Simulation summary

CuNi2O3 (Cmcm)
functional: r²SCAN
density: 6.78 g/cm³
energy above competing phases: 24 meV/atom
cohesive energy: 4.63 eV/atom

BeF2 (P3121)
functional: GGA-PBE
density: 1.85 g/cm³
energy above competing phases: -1924 meV/atom
cohesive energy: 5.27 eV/atom
experiment: BeF2 (amorphous, vitreous): density 2 g/cm³; BeF2 (phase not stated): cohesive energy 5.13 eV per atom (heats of formation)

RbNaV2O6 (P-1)
functional: r²SCAN
density: 2.85 g/cm³
cohesive energy: 5.31 eV/atom

LiAlVF6 (P-31c)
functional: r2SCAN+U
density: 3.54 g/cm³
energy above competing phases: -13 meV/atom

Ba2SrF6 (P-62m)
functional: r²SCAN
density: 5.32 g/cm³
energy above competing phases: 27 meV/atom
cohesive energy: 5.41 eV/atom

MgZn2N2 (P-3m1)
functional: r²SCAN
density: 5.60 g/cm³
energy above competing phases: 3 meV/atom
cohesive energy: 3.17 eV/atom

SrCaSiO4 (Pnma)
functional: r²SCAN
density: 3.79 g/cm³
energy above competing phases: 13 meV/atom
cohesive energy: 6.14 eV/atom
experiment: SrCaSiO4 (α'L, Pna21): density 3.946 g/cm³ (X-ray density)

Na2PdH4 (I4/mmm)
functional: r²SCAN
density: 2.87 g/cm³
energy above competing phases: -20 meV/atom
cohesive energy: 2.54 eV/atom

Ba2SrWO6 (R-3)
functional: r2SCAN+rVV10
density: 6.80 g/cm³
energy above competing phases: -33 meV/atom
cohesive energy: 6.23 eV/atom

HoPt2Ge (Pnma)
functional: GGA-PBE
density: 14.16 g/cm³
energy above competing phases: -38 meV/atom
states at Fermi level: 0.36 per eV per atom

RbCaBi (Pnma)
functional: r2SCAN+rVV10
density: 4.74 g/cm³
energy above competing phases: 22 meV/atom
cohesive energy: 2.73 eV/atom

VF2 (P312)
functional: r2SCAN+rVV10
density: 3.94 g/cm³
energy above competing phases: 158 meV/atom
cohesive energy: 5.13 eV/atom
experiment: VF2 (P42/mnm): density 3.96 g/cm³ (293 K)

MnI2 (Pbcn)
functional: r2SCAN+U+rVV10
density: 5.19 g/cm³
experiment: MnI2 (hexagonal, P-3m1): density 5.04 g/cm³ (298 K)

AgFeSe2 (Pna21)
functional: r²SCAN
density: 5.54 g/cm³
cohesive energy: 3.46 eV/atom

Mg4Fe3O7 (R3)
functional: r2SCAN+rVV10
density: 4.76 g/cm³
energy above competing phases: 75 meV/atom
cohesive energy: 5.28 eV/atom

LiGdW2O8 (P-1)
functional: r2SCAN+U
density: 7.06 g/cm³
energy above competing phases: 11 meV/atom